amorphous Ta72Ti18N10, melt-quenched | r²SCAN on PBEsol geometries (remark: a learned potential made the glass) | density of states at the Fermi energy N(E<sub>F</sub>) 0.79 states/(eV atom)
Mo<sub>3</sub>Al intermetallic (space group Pm-3n), oxygen atoms inserted at random interstitial positions, 3.1 for every 100 atomic sites of the perfect crystal | LDA on PBEsol geometries | DOS at E<sub>F</sub> 0.47 states/(eV atom)
Pt<sub>2</sub>Al<sub>3</sub> intermetallic (space group P-3m1), freestanding 2.99 nm thick membrane with (10-10) surface orientation, made, 25 atomic planes thick, aluminum outermost on each side | PBEsol + non-self-consistent spin-orbit coupling on rescaled r²SCAN geometries | DOS at E<sub>F</sub> 0.164 states/(eV atom)
molybdenum (space group Im-3m), S randomly substituted for Mo, 3.0 for every 100 atomic sites of the perfect crystal | LDA on PBEsol geometries | DOS at E<sub>F</sub> 0.62 states/(eV atom)
Al<sub>3</sub>Hf intermetallic (space group I4/mmm), freestanding 1.11 nm thick membrane with (001) surface orientation, made, D0₂₂ structure, 5 atomic layers, Al-terminated on both faces | DFT (r2SCAN) | DOS at E<sub>F</sub> 0.348 states/(eV atom)
Al<sub>2</sub>Sc intermetallic (space group Fd-3m), freestanding 1.09 nm thick membrane with (111) surface orientation, made, 9 atomic layers thick, Al surface and Sc subsurface layers on each side, 1.64 Å apart before relaxation | RPBE on rescaled r²SCAN geometries | DOS at E<sub>F</sub> 0.598 states/(eV atom)
elemental tantalum (space group Im-3m), Ti randomly substituted for Ta, 25.0 for every 100 atomic sites of the perfect crystal | LDA on PBEsol geometries | DOS at E<sub>F</sub> 1.6 states/(eV atom)
titanium disilicide (space group Fddd), V randomly substituted for Ti, concentration 36% on the titanium sublattice, 11.9 per 100 sites overall | r²SCAN on PBEsol geometries | DOS at E<sub>F</sub> 0.22 states/(eV atom)
elemental ruthenium (space group P6<sub>3</sub>/mmc), Zn randomly substituted for Ru, 6.2 for every 100 atomic sites of the perfect crystal | r²SCAN on PBEsol geometries | DOS at E<sub>F</sub> 0.79 states/(eV atom)
iridium (space group Fm-3m), Ga randomly substituted for Ir, 2.9 for every 100 atomic sites of the perfect crystal | r²SCAN on PBEsol geometries | DOS at E<sub>F</sub> 0.84 states/(eV atom)
triniobium aluminide (space group Pm-3n), freestanding 1.01 nm thick membrane with (110) surface orientation, made, 11 atomic layers thick, Nb surface and Al subsurface layers on each side, 0.92 Å apart before relaxation | RPBE on rescaled r²SCAN geometries (remark: functionals differ widely on its moments) | DOS at E<sub>F</sub> 1.57 states/(eV atom)
CoSi2 (space group Fm-3m), randomly placed Cl atoms on Co sites, 12.1 per 100 lattice sites, or 36% of the Co sites | r²SCAN on PBEsol geometries (remark: the lattice partly rebuilt itself on relaxing; a cell changed shape, which a film might not allow; not fully relaxed) | DOS at E<sub>F</sub> 0.23 states/(eV atom)
cobalt monosilicide (space group P2<sub>1</sub>3), free-standing [110] nanowire (d = 1.35 nm), Co<sub>42</sub>Si<sub>42</sub> per period, 84 atoms in total | DFT (r2SCAN) (remark: magnetic here, unlike the bulk, perhaps spuriously) | DOS at E<sub>F</sub> 0.196 states/(eV atom)
a-Ti<sub>54</sub>Al<sub>36</sub>C<sub>10</sub>, from a melt-quench simulation | r²SCAN on PBEsol geometries (remark: some light atoms bonded to each other; a learned potential made the glass) | density of states at the Fermi energy N(E<sub>F</sub>) 0.75 states/(eV atom)
nickel monoaluminide (space group Pm-3m), P randomly substituted for Al, concentration 12% on the aluminum sublattice, 6.1 per 100 sites overall | r²SCAN on PBEsol geometries | DOS at E<sub>F</sub> 0.34 states/(eV atom)
tungsten monocarbide (space group P-6m2), freestanding 0.71 nm thick membrane with (0001) surface orientation, made, 5 atomic layers thick, W-terminated top and bottom, top side covered with 6.8 ordered O adatoms per nm² | PBEsol on rescaled r²SCAN geometries | Fermi-level DOS normalized per conductor atom 0.296 states/(eV atom)
ScAl (space group Pm-3m), free-standing 1.08 nm diameter [100] nanowire, 16 atoms per repeat, as Al8Sc8 | RPBE on rescaled r²SCAN geometries (remark: functionals differ widely on its moments; its moments gain little, and may vanish with more k-points) | DOS at E<sub>F</sub> 0.709 states/(eV atom)
Mo3Si (space group Pm-3n), free-standing 0.74 nm thick (111) film, 11 atomic layers, both faces Si-terminated | PBEsol on rescaled r²SCAN geometries | DOS at E<sub>F</sub> 0.836 states/(eV atom)
wolfram (space group Im-3m), Ar randomly substituted for W, 3.0 for every 100 atomic sites of the perfect crystal | LDA on PBEsol geometries | DOS at E<sub>F</sub> 0.46 states/(eV atom)
amorphous Ru45Mo30N25, melt-quenched | DFT (PBEsol) (remark: a learned potential made the glass) | density of states at the Fermi energy N(E<sub>F</sub>) 0.69 states/(eV atom)
a-Ti<sub>30</sub>Al<sub>45</sub>N<sub>25</sub>, from a melt-quench simulation | r²SCAN on PBEsol geometries (remark: its elements have begun to separate, so it may depend on the cell's size; a learned potential made the glass) | density of states at the Fermi energy N(E<sub>F</sub>) 0.44 states/(eV atom)
Re (space group P63/mmc), free-standing 1.25 nm diameter [0001] nanowire, 37 atoms per repeat | PBEsol + non-self-consistent spin-orbit coupling on rescaled r²SCAN geometries | DOS at E<sub>F</sub> 0.842 states/(eV atom)
CuAl2 (space group I4/mcm), randomly placed Hf atoms on Al sites, 11.9 per 100 lattice sites, or 18% of the Al sites | r²SCAN on PBEsol geometries | DOS at E<sub>F</sub> 0.38 states/(eV atom)
cobalt metal (space group P6<sub>3</sub>/mmc), free-standing [10-10] nanowire (d = 1.19 nm), periodic cell containing 46 atoms | RPBE on rescaled PBEsol geometries (remark: a lower magnetic state may have been missed) | DOS at E<sub>F</sub> 0.970 states/(eV atom)
tantalum(III) nitride (space group Fm-3m), freestanding 2.2 nm thick membrane with (100) surface orientation, made, 10-atomic-layer-thick film | PBEsol on rescaled r²SCAN geometries | DOS at E<sub>F</sub> 0.345 states/(eV atom)
platinum (space group Fm-3m), freestanding 0.68 nm thick membrane with (111) surface orientation, made, 3-atomic-layer slab, ordered Cl adsorption on the top side at a coverage of 7.5 × 10¹⁴ atoms/cm² | RPBE on rescaled PBEsol geometries | Fermi-level DOS normalized per conductor atom 1.78 states/(eV atom)
niobium monophosphide (space group I4<sub>1</sub>md), freestanding 1.09 nm thick membrane with (112) surface orientation, made, 10 atomic planes, different top and bottom terminations (top: Nb), ordered array of 3.4 O adatoms per nm² on the upper surface | PBEsol + non-self-consistent spin-orbit coupling on rescaled r²SCAN geometries | Fermi-level DOS normalized per conductor atom 0.415 states/(eV atom)
Ni3Al (space group Pm-3m), antisite disorder, long-range order parameter 0.90, where 1 is ordered and 0 random, begun with parallel moments | LDA on PBEsol geometries (remark: any ferromagnetism of this host is weak, and may not be real) | DOS at E<sub>F</sub> 1.1 states/(eV atom) | per-atom energy increase over the pristine crystal 0.022 eV per atom
elemental rhodium (space group Fm-3m), W randomly substituted for Rh, 12.0 for every 100 atomic sites of the perfect crystal | DFT (PBEsol) | DOS at E<sub>F</sub> 1.1 states/(eV atom)
ZrN (space group Fm-3m), randomly placed W atoms on Zr sites, 12.0 per 100 lattice sites, or 24% of the Zr sites | r²SCAN on PBEsol geometries | DOS at E<sub>F</sub> 0.29 states/(eV atom)
aluminium (space group Fm-3m), In randomly substituted for Al, 5.8 for every 100 atomic sites of the perfect crystal | LDA on PBEsol geometries | DOS at E<sub>F</sub> 0.42 states/(eV atom)